Computed values

* a free-standing (111) film of 5 cation layers cut from polar orthorhombic (Pca21) Hf0.5Zr0.5O2, polar axis c, Hf and Zr in alternate planes, at -1.5% biaxial strain, bare: r2SCAN+rVV10 (remark: not checked against measurements) cation Bader charge averaged over cation layer 1 (layer 1 at the positive polar face) 2.64 e, cation Bader charge averaged over cation layer 2 (layer 1 at the positive polar face) 2.67 e, cation Bader charge averaged over cation layer 3 (layer 1 at the positive polar face) 2.67 e, cation Bader charge averaged over cation layer 4 (layer 1 at the positive polar face) 2.67 e, cation Bader charge averaged over cation layer 5 (layer 1 at the positive polar face) 2.64 e
* bond scission of adsorbed CNH2 that gives CNH* and H* on molybdenum (110): harmonic transition-state theory on optB88-vdW//rev-vdW-DF2 (remark: the same calculation in rev-vdW-DF2 missed its lab check on barriers) log10(kf/s⁻¹) at 200 °C 2.7, log10(kf/s⁻¹) at 300 °C 4.5, log10(kf/s⁻¹) at 400 °C 5.8, log₁₀(k_−1/s⁻¹), reverse step, per site with θ = 1 for each reacting adsorbate, T = 300 °C -2.2
* a-InGaZnO4, Ga atom (bonded to 5 O; 3.16 Å from the defect) at interstitial H (charge -1; as H on metal; nearest metals Ga at 1.9 Å, In at 1.9 Å, Ga at 3.2 Å, Ga at 3.2 Å and Ga at 3.4 Å): HSE06 on r2SCAN geometries (remark: such values missed their lab check; a learned potential made the glass; usually not the lowest form at this charge; includes a lasting rearrangement of the glass) C_Q (e²qQ/h) of ⁷¹Ga -21.8 MHz
* gas-phase reaction Hf(SiH3)(NMe2)3 → Hf(NMe2)3 + SiH3: PBE0-D3(BJ) (remark: not checked against measurements) reaction enthalpy for bond cleavage at 298 K 293.8 kJ/mol, entropy of reaction at 298 K and 1 bar 164 J/(mol K)
* dissociative electron attachment to gas-phase Rh(SiH3)(CO) forming SiH3⁻ and Rh(CO): r2SCAN-D4//ωB97X-D3(BJ) (remark: not checked against measurements) minimum energy thermochemically required for the reaction at 0 K 1.70 eV
* AgPt5Si in P4/mmm, #123, (111) surface orientation, [1-10] transport direction, no grain boundaries, purely diffuse surface scattering: r2SCAN + a Boltzmann size-effect model (remark: not checked against measurements; its bulk resistivity comes from a calculation that missed its lab check) thin-film resistivity at 295 K and 5 nm thickness 19.5 μΩ cm, thin-film resistivity at 295 K and 10 nm thickness 16.1 μΩ cm, thin-film resistivity at 295 K and 20 nm thickness 14.2 μΩ cm
* α-Al2O3 (0001) surface without adsorbates, etch step SF4(g) → F (on 1 Al) + SF3 (near the surface, with no covalent bond to it), where the SF3 is held as a cation (SF4 breaking its S-F bond), cell area 1.37 nm²: HSE06-D3(BJ)//r2SCAN+rVV10 (remark: not checked against measurements) ΔE_rxn from isolated reactants to product -1.85 eV
* W(110) with a terrace Cl density of 3.5 per nm², etch step *WO + *Cl → WOCl(g) (the W is an adatom, and takes Cl from the terrace), 1.13 nm² supercell: r2SCAN+rVV10 (remark: the open-shell product is less sure) ΔZPE of reaction with the products at infinite separation -0.05 eV
* vacant N site near the junction of Si3N4 with the (001) surface of Si, distance to interface 2 = 4.3 Å, in a-Si3N4, Si coordination number 3: r²SCAN (remark: one site in one model; one charge is only metastable; the same calculation in HSE06 missed its lab check) Fermi energy relative to the Si VBM at which charge states 0 and -1 are equally stable 1.19 eV
* Pbcn ZrO2 (011) slab in vacuum (3 cation layers), indexed with a = 5.0 Å, b = 5.6 Å, c = 5.2 Å, no adsorbates: PBEsol on r2SCAN+rVV10 geometries (remark: not checked against measurements; the Pbcn crystal isn't quite a minimum; the film left that phase as it relaxed, and what it became depends on the search) surface excess energy per unit area relative to the parent crystal, averaged over both sides 1.289 J m-2, total energy relative to the bulk m-phase (P21/c) 1189.8 meV per cation, absolute vacuum-level difference between the two surfaces 0.00 eV
* adsorbate-free Ta(110), C atom (in C2H3O; bonded to 3 H and C) of reacted acetic acid (split into C2H3O (on Ta) and OH (on Ta)), at a coverage of 0.81/nm²: RPBE ΔSCF on r2SCAN+rVV10 geometries (remark: not checked against measurements; other products may be lower) EB(C 1s) + Φ(adsorbate-free surface) − EB(C 1s, C bonded to 3 H and C in AcOH gas) -2.04 eV
* gaseous SeOCl2, name: dichlorooxoselenium: PBE0-D3(BJ)//ωB97X-D3(BJ) (remark: not checked against measurements) VIE 10.96 eV, adiabatic ionization energy 10.71 eV, vertical electron affinity 0.98 eV, vertical detachment energy (VDE) of the anion 4.39 eV
* gaseous ZrBr2, name: zirconium dibromide: ωB97M-V//ωB97X-D3(BJ) (remark: a ground state's spin is unsure) negative-ion energy change on relaxing from the neutral's geometry -0.15 eV
* Cu2O(100) with 5.6 bridging OH per nm² (a model of copper's native oxide), reaction O-H* + Ru(EtCp)(dmpd) → O-Ru(dmpd)* + EtCpH (Ru(EtCp)(dmpd) = (2,4-dimethylpentadienyl)(ethylcyclopentadienyl)ruthenium), 1.43 nm² cell: r2SCAN+rVV10 transition-state Bader charge of the reacting O atom -1.12 e, transition-state Bader charge of the reacting H atom 0.41 e, transition-state Bader charge of the reacting Ru atom 0.88 e
* Ni_6 cluster on monolayer WSe2, unreacted on the surface: r2SCAN+rVV10 (remark: this method missed its lab check; the flat form isn't level) energy of the heaped or upright form less the flat-lying form -1.36 eV
* NiSi2 in Fm-3m, randomly placed Ni vacancies, 2.9 per 100 lattice sites, or 9% of the Ni sites: GGA-PBEsol theoretical density 4.73 g/cm^3, volume change relative to the perfect crystal with the same number of lattice sites (uncertainty at least 0.5 percentage points) -1.6 %